When a C atom (in C2H5Zn; bonded to 2 H, C and Zn) of the adsorbed product of the step C-H* + ZnEt2 → C-ZnEt* + C2H6 on diamond(111), with one H on each top C atom (coverage 1.14 per nm²) is calculated with HSE06 ΔSCF on r2SCAN+rVV10 geometries (remark: its lab check passed, but had no case like this; the product may have lower forms), the C 1s core ionization energy (relative to the vacuum level of the surface with no adsorbate, calibrated using one experimental peak) is 287.94 eV and the C 1s relative binding energy (substrate line set to zero) is -0.29 eV.